Simulation summary

| Crystal | System | Functional | Remark | C_Q (e²qQ/h) of ¹¹⁵In [MHz] | ηQ |
|---|---|---|---|---|---|
| low-density amorphous InGaZnO4 (5.53 g/cm³) | In atom (with a share of the trapped electrons; neighbours O at 2.14, 2.14, 2.31 and 2.58 Å; H at 2.31 Å; nearest metal Zn at 2.60 Å; 2.27 Å from the defect) at an O vacancy holding one H (charge -1; as H on metal; the missing O was bonded to 1 In and 2 Ga; nearest metals Ga at 1.6 Å, In at 2.3 Å, Ga at 2.6 Å, Zn at 3.5 Å and Ga at 3.5 Å) | LAK on r²SCAN geometries | such values missed their lab check, which had only other elements; a learned potential made the glass; metals trap two of the electrons, and in HSE06 such forms are almost never as stable as charge +1; includes a lasting rearrangement of the glass | -384 | 0.81 |